Calculated properties

[r2SCAN+rVV10] Mg4ZnCd2O7 (Cm): formation enthalpy = -2.25 eV atom⁻¹
[DFT-PBEsol] ordered BaZr0.5Ti0.5O3 (P4/mmm): formation enthalpy = -3.29 eV atom⁻¹
[PET-OMAD-S (machine-learned potential)] bismuth bromide (BiBr3) (C2/m) (remark: doubtful: it includes the strain energy of another functional's geometry): formation enthalpy = -0.88 eV atom⁻¹; vs measured: BiBr3 (P21/c): formation enthalpy -276 kJ/mol, or -0.715 eV/atom (298 K)
[DFT-r2SCAN] Ag4Zn2Si2S7O (P1): formation enthalpy = -0.73 eV atom⁻¹
[DFT-PBEsol] ordered Sn0.5Ge0.25Si0.25O2 (I-4): formation enthalpy = -1.92 eV atom⁻¹
[MS2] ordered Al0.75In0.25Sb (P-43m): formation enthalpy = -0.18 eV atom⁻¹
[DFT-r2SCAN] Si2GeC (Cm) (remark: doubtful: it includes the strain energy of another functional's geometry): formation enthalpy = 0.30 eV atom⁻¹
[PET-MAD-S 1.6 (machine-learned potential)] PtPdSi2 (P21/m): formation enthalpy = -0.61 eV atom⁻¹
[DFT (LDA)] CsRbO6Cl2 (R3m) (remark: doubtful: it includes the strain energy of another functional's geometry): formation enthalpy = -1.05 eV atom⁻¹
[DFT-PBEsol] W3Pd3SiGe2 (P-6): formation enthalpy = -0.06 eV atom⁻¹
[AM05] In2GaAlO6 (R3): formation enthalpy = -1.97 eV atom⁻¹
[DFT (LDA)] orthorhombic silver(II) fluoride, two-dimensional (2D) nanosheet, 1 monolayer: formation enthalpy = -1.07 eV atom⁻¹
[PBE+D3(BJ)] BiNbTe3Se (Pmn21): formation enthalpy = -0.25 eV atom⁻¹
[DFT-PBEsol] ordered AlP0.5As0.25Sb0.25 (Pmm2): formation enthalpy = -0.39 eV atom⁻¹
[DFT-PBEsol] In3P2Sb (Imm2) (remark: doubtful: it includes the strain energy of another functional's geometry): formation enthalpy = -0.13 eV atom⁻¹
[SevenNet-0 (machine-learned potential)] Cs2PbGeI6 (Pmc21): formation enthalpy = -1.09 eV atom⁻¹